With rev-vdW-DF2, we obtain for Ru(0001) with adsorbed CH$_3$CHC(O)CHCCHCHC (remark: this method missed its lab check) a formation energy (against CH4(g), H2O(g) and H2(g)) of 6.20 eV. Calculations on Mo vacancy pair in Mo (molybdenum) (Im$\bar{3}$m, #229) with RPBE (remark: the same calculation in r2SCAN missed its lab check on diffusion in compounds, but not in pure metals) yield a formation energy of 5.49 eV.